{"compound": "Ca1 Si1", "space_group": "No. 216", "method": "revPBE", "density of electronic states g(E) within roughly 0.2 eV on either side of the Fermi level [states/eV per atom]": 3.347, "Fermi velocity averaged over the Fermi surface [10⁵ m/s]": 1.216}
{"compound": "Nb2 O9 Pb3 Sn1", "space_group": "No. 8", "method": "PBEsol", "CBM effective mass [m0]": 0.96}
{"compound": "Cs3LiCrO4", "space_group": "C2/c", "method": "r2SCAN", "largest atomic spin magnetic moment [Bohr magnetons]": 2.060}
{"compound": "Bi1 Mg2 Rb2 Sb1", "space_group": "No. 99", "method": "PBE", "mh* (harmonic average over directions) [m0]": 0.460, "VRH shear modulus G [GPa]": 12.28, "Hill Young's modulus EH [GPa]": 30.20, "stiffness matrix element C11 [GPa]": 45.52, "stiffness matrix element C12 [GPa]": 6.98}
{"compound": "C5 Ge1 Si4 Ta2", "space_group": "No. 156", "method": "rev-vdW-DF2", "density of electronic states g(E) within roughly 0.4 eV on either side of the Fermi level [states/eV per atom]": 0.327}
{"compound": "Al2 Ge1 O7 Si1", "space_group": "No. 8", "method": "r²SCAN+D3(BJ)-ATM", "calculated bandgap [eV]": 4.55}
{"compound": "HfZr2S6", "space_group": "P-3m1", "system": "-4.5% biaxial strain in the (0001) plane", "method": "LDA", "strain energy per atom [meV per atom]": 49.02, "half-trace of the in-plane stress tensor (compression negative) [GPa]": -4.446}
{"compound": "Cd2 S1 Se5 Sn6 Te2", "space_group": "No. 6", "system": "in the Sn₆Ge₂SSe₅Te₂ lattice", "method": "PW91", "CBM effective mass [m0]": 0.33}